Crystal	Case	Method	Remark	log10(uptake rate on Cl-terminated Si / uptake rate on SiOCH) at 250 °C (lower bound)	log10(uptake rate on Cl-terminated Si / uptake rate on SiOCH) at 350 °C (lower bound)	Upper limit on the base-10 logarithm of the ratio of precursor uptake rates on chlorine-passivated silicon versus SiOCH at 250 °C	Upper limit on the base-10 logarithm of the ratio of precursor uptake rates on chlorine-passivated silicon versus SiOCH at 350 °C
Si(100)-(2×1), with one Cl on each dimer atom versus methylated amorphous SiO2 (a model of SiOCH), with 2.8 Si-CH3 and 1.4 OH per nm²	initial uptake of tricarbonyl(2,3-dimethylbutadiene)ruthenium with no inhibitor, 10 Pa precursor partial pressure	transition-state theory on rev-vdW-DF2//r2SCAN+rVV10 (no better than guessing on published processes)	this method missed its lab check on sticking probabilities; first steps on ideal surfaces, not a film's selectivity; one patch of a glass that a learned potential made; the limits are for a further step that takes 1 s or no time; the slab may have a lower form; this approach missed its lab check on selectivity; uptake on Cl-terminated Si may be too low; uptake on SiOCH may be too low	-5.0	-3.7	-2.5	-1.3